| formula | space group | functional | cell volume per atom [Å³/atom] |
|---|---|---|---|
| NbMoIr4Al2 | P4/mmm | DFT-r2SCAN | 14 |